Calculated properties

Lu<sub>3</sub>CuZn<sub>2</sub>In<sub>3</sub> (P-62m), element: H; DFT (r2SCAN); average binding energy of interstitial H 0.29 eV/atom; volume expansion upon H insertion 0.3 %; E<sub>hull</sub> of the H-filled phase (that phase excluded from the hull) 49 meV/atom; abs(ΔV) per H atom added 0.2 Å^3; average binding energy of inserted H 0.29 eV
C16 Zr<sub>2</sub>Rh, element: H; DFT (r2SCAN); average binding energy of interstitial H 0.74 eV/atom; volume expansion upon H insertion 1.1 %; inserted H per f.u. 0.5; E<sub>hull</sub> of the H-filled phase (that phase excluded from the hull) 35 meV/atom; average volume change per H atom added 1.3 Å^3
B2 LuPd, element: H; DFT (r2SCAN); average binding energy of interstitial H 0.21 eV/atom; volume expansion upon H insertion 23.0 %; inserted H per f.u. 3; E<sub>hull</sub> of the H-filled phase (that phase excluded from the hull) 108 meV/atom; average volume change per H atom added 3.1 Å^3
LiMgCu (I4mm), element: H; DFT (r2SCAN); average binding energy of interstitial H 0.45 eV/atom; volume expansion upon H insertion 7.1 %; inserted H per f.u. 1; E<sub>hull</sub> of the H-filled phase (that phase excluded from the hull) 175 meV/atom; abs(ΔV) per H atom added 3.3 Å^3